First-principles data

- corundum (Al2O3), nitrogen-magnesium pair (N_O–Mg_Al), charge +1, spin 1/2, about C1 symmetry, nucleus: O with 4 Al at 1.83 to 2.00 Å, 2.44 Å from the atom with the most spin: HSE principal component of A(¹⁷O) with the smallest absolute value 0.86 MHz, oxygen-17 hyperfine interaction tensor eigenvalue with the middle absolute value 0.89 MHz, largest-magnitude principal value of the ¹⁷O hyperfine tensor -22.1 MHz, core contribution to the ¹⁷O Fermi contact term 5.96 MHz
- PdSi (Pnma), MnP-type structure, axes b < a < c, in tension along [010], other stresses relaxed: GGA-PBEsol (remark: the same calculation in r2SCAN missed its lab check; in r2SCAN an instability sets in before the peak) ideal tensile strength (first maximum of the true stress) 13.3 GPa